Calculated properties

r2SCAN+SOC gives Zr substituting for W (next to 8 W) in V3W5 (Im-3m) (1 in 20) a N(E) within ~0.4 eV of E_F of 0.724 states/eV per atom. r2SCAN+D3(BJ)-ATM gives the neutral point defect V_Ag (12-fold site) in Ag5MgZn (P4/mmm, No. 123) (periodic cell with 28 atoms) a N(E) within ~0.4 eV of E_F of 0.305 states/eV per atom. DFT (PBEsol) predicts that the neutral point defect V_Mo in Al4Mo2Sc (I4/mmm, No. 139) (periodic cell with 28 atoms) has a N(E) within ~0.4 eV of E_F of 0.491 states/eV per atom. r2SCAN+SOC predicts that BaIr2 (P4_332, No. 212) has a N(E) within ~0.4 eV of E_F of 0.576 states/eV per atom. MVS predicts that a neutral Te vacancy (next to 1 Ag and 3 Ga) in AgGaTe2 (R3m) (28-atom cell) has a N(E) within ~0.4 eV of E_F of 0.412 states/eV per atom. SG4 gives YPd6Cu6 (C2/m) a N(E) within ~0.4 eV of E_F of 0.345 states/eV per atom. DFT (PBEsol) predicts that the point defect Ni_As in AsSc4Te3 (Cmmm, No. 65) (substitution level 1/4) has a N(E) within ~0.4 eV of E_F of 0.532 states/eV per atom. DFT (PBEsol) predicts that the neutral point defect La_i in CLa6N2O3 (C2/m, No. 12) (periodic cell with 36 atoms) has a N(E) within ~0.4 eV of E_F of 0.330 states/eV per atom. DFT (PBEsol) gives Ti2Fe4AlGa (Pmma) a N(E) within ~0.4 eV of E_F of 1.097 states/eV per atom, a spin polarization near the Fermi level of -30.02 % and a max. atomic spin moment m_s of 0.436 μ_B. HSE06 hybrid DFT gives Co substituting for Zn (site 2 of 3) in Ba2Zn4In3Sn (C222) (1 in 12) a N(E) within ~0.4 eV of E_F of 0.379 states/eV per atom, a spin polarization near the Fermi level of 0.44 % and a max. atomic spin moment m_s of 2.067 μ_B. DFT (PBEsol) predicts that Re substituting for Mn in Sc3Zr3MnSb2 (P-62m) (16.7% Re) has a N(E) within ~0.4 eV of E_F of 1.088 states/eV per atom, a spin polarization near the Fermi level of 1.54 %, a total magnetic moment per cell of 3.967 μ_B and a max. atomic spin moment m_s of 0.875 μ_B. MVS predicts that As2SrTl2 (C2/m, No. 12) has a N(E) within ~0.4 eV of E_F of 0.027 states/eV per atom. mBEEF predicts that the point defect Au_Cu in Cu2GaLa2 (C2/m, No. 12) (substitution level 1/14) has a N(E) within ~0.4 eV of E_F of 0.814 states/eV per atom. v2-sregTM gives Ga2NTi6 (P4/mmm, No. 123) a N(E) within ~0.4 eV of E_F of 1.053 states/eV per atom. r2SCAN meta-GGA predicts that the neutral point defect V_Si in CoSi2Zr6 (P31m, No. 157) (periodic cell with 27 atoms) has a N(E) within ~0.4 eV of E_F of 1.034 states/eV per atom. DFT (PBEsol) gives the point defect Zn_Cu in AgCu2O4 (C2/c, No. 15) (substitution level 1/8) a N(E) within ~0.4 eV of E_F of 0.400 states/eV per atom. DFT-LDA gives the point defect Pd_In (3-fold site) in In3Se4 (R-3m, No. 166) (substitution level 1/12) a N(E) within ~0.4 eV of E_F of 0.216 states/eV per atom. r2SCAN meta-GGA gives CS3Y4 (I4/mmm, No. 139) a N(E) within ~0.4 eV of E_F of 0.290 states/eV per atom. HSE12 gives a neutral La interstitial in LaTa6Sn6 (P6/mmm) (26-atom cell) a N(E) within ~0.4 eV of E_F of 0.302 states/eV per atom. vdW-DF2 predicts that Ni substituting for Mn (4-fold site) in Y3Mn3S8 (R-3m) (1 in 6) (remark: not the ground state) has a N(E) within ~0.4 eV of E_F of 0.310 states/eV per atom, a spin polarization near the Fermi level of 11.41 %, a total magnetic moment per cell of 23.25 μ_B and a max. atomic spin moment m_s of 4.363 μ_B. OFR2 predicts that O15SV8 (Imm2, No. 44) has a N(E) within ~0.4 eV of E_F of 0.451 states/eV per atom, a spin polarization near the Fermi level of 92.33 % and a max. atomic spin moment m_s of 1.194 μ_B. HSE12 gives the point defect Zr_Pd in merenskyite (palladium ditelluride) (substitution level 1/9) a N(E) within ~0.4 eV of E_F of 0.339 states/eV per atom. r2SCAN-L predicts that Ge8Si5Sn3 (R3m, No. 160) has a N(E) within ~0.4 eV of E_F of 0.052 states/eV per atom. r2SCAN+D3(BJ) gives Cu2Te3Ti (P2_1/m, No. 11) a N(E) within ~0.4 eV of E_F of 0.266 states/eV per atom. DFT (PBEsol) gives the neutral point defect V_Mn in pyrochlore manganese pyroantimonate (periodic cell with 44 atoms) (remark: not the ground state) a N(E) within ~0.4 eV of E_F of 0.138 states/eV per atom, a spin polarization near the Fermi level of 93.83 %, a total magnetic moment per cell of 32.97 μ_B and a max. atomic spin moment m_s of 4.494 μ_B. DFT (PBEsol) predicts that the neutral point defect V_Al in AlSiSrZn2 (I4mm, No. 107) (periodic cell with 25 atoms) has a N(E) within ~0.4 eV of E_F of 0.327 states/eV per atom. r2SCAN meta-GGA gives NpH3 (P-3m1) a N(E) within ~0.4 eV of E_F of 0.361 states/eV per atom and a max. atomic spin moment m_s of 3.533 μ_B. DFT (PBEsol) predicts that Cu2Sn (P4/nmm, No. 129) (remark: doubtful) has a N(E) within ~0.4 eV of E_F of 0.315 states/eV per atom. DFT (PBEsol) gives the neutral point defect Ir_Mg in Ir4MgY (F-43m, No. 216) (periodic cell with 24 atoms) a N(E) within ~0.4 eV of E_F of 0.908 states/eV per atom. vdW-DF-C09 gives the neutral point defect V_Cu (10-fold site) in Cu2LaNi (R3m, No. 160) (periodic cell with 32 atoms) a N(E) within ~0.4 eV of E_F of 0.619 states/eV per atom. BEEF-vdW predicts that the neutral point defect Ni_Al (12-fold site) in G-phase Al16Ni7Ti6 (periodic cell with 29 atoms) has a N(E) within ~0.4 eV of E_F of 0.495 states/eV per atom. DFT (PBEsol) gives Co5Fe2Ga8Ru (I4/mmm, No. 139) a N(E) within ~0.4 eV of E_F of 0.688 states/eV per atom, a spin polarization near the Fermi level of -13.43 %, a max. atomic spin moment m_s of 0.329 μ_B and a mixing enthalpy with respect to P4/mmm FeCo3Ga4 and P4/mmm FeRu3Ga4 of -0.840 meV atom⁻¹.